Q: What does r²SCAN+rVV10 give for trigonal Cl6KRuZn [P312]?
A: The hole mass (in the ab plane) is 11 m_e and the hole mass (along c) is 11 m_e.

Q: What does r²SCAN give for monoclinic Au2Zn5 [C2/c] (remark: metallic, and in good metals electrons carry most of the heat)?
A: The bulk over shear modulus is 6.04, the longitudinal sound speed is 3.46 km/s, the transverse sound speed is 1.27 km/s, the mean sound speed is 1.45 km/s, the Debye temperature is 170 K and the minimum lattice thermal conductivity is 0.52 W/(m K).